Calculated properties

Q: What does DFT (PBEsol) give for Sn3Si4C5Ge2 in Cm?
A: The lattice constant a is 13.25 Å, the lattice constant b is 3.169 Å, the lattice constant c is 10.06 Å, the density is 5.301 g/cm³, the mean distance to the nearest neighbour is 2.038 Å and the β of the conventional cell is 92.00 °.

Task: estimate the Stillinger-Weber (force field) result for Cd4Se2STe in Pmm2 (-1.5% uniaxial strain along [100]).
Answer: volume 28.2 Å³/atom

Q: What does SevenNet-0 (machine-learned potential) give for Sr2YTaO6 in Amm2?
A: The lowest optical phonon at the zone centre (negative if imaginary) is 17.82 cm⁻¹.

Q: What does PET-OMat-S (machine-learned potential) give for CoAgCu2 in P2/m?
A: The lowest optical phonon at the zone centre (negative if imaginary) is 77.66 cm⁻¹.